PBEsol run on lone ruthenium adatom on a pseudomorphic Pd monolayer film on W(110) (remark: the same calculation in r2SCAN+rVV10 missed its lab check on metal adatoms; the added element's arrangement is assumed) finished: adsorption energy relative to the free atom (negative = bound) = -4.245 eV